Simulation summary

Q: What does DFT (PBEsol) give for NaMgHI2 (space group No. 10)?
A: The hole mass (harmonic mean over directions) is 0.716 m_e.

Task: estimate the PBE+D3(BJ) result for ordered ZnS0.2Se0.4Te0.4 (space group No. 160) (+2.4% uniaxial strain along [11-20], other dimensions held) (remark: doubtful: the gap is so narrow that the bands may be inverted).
Answer: hole mass (harmonic mean over directions) 0.176 m_e